Simulation summary

Crystal; System; Functional; Remark; log10 of the rate constant of the forward reaction in s⁻¹ at 200 °C; log10 of the rate constant of the forward reaction in s⁻¹ at 300 °C; log10 of the rate constant of the forward reaction in s⁻¹ at 400 °C
reaction Ti(CH3CH(CH3)O)4* → Ti(CH3CH(CH3)O)3(CH3C(CH3)O)* + H* on Si-terminated C54-TiSi2(111) precovered with 7.7 Cl per nm²; surface cell area 1.82 nm²; harmonic transition-state theory on optB88-vdW//rev-vdW-DF2; "the same calculation in rev-vdW-DF2 missed its lab check on clean surfaces' barriers; the surface itself rearranges; an adsorbed state may be short-lived; the layer rearranges into a higher form than its reference, and a lower one may exist; may include a further rebuilding of the surface; may be too fast, as any rise to the separated fragments isn't counted"; -3.1; -0.7; 0.9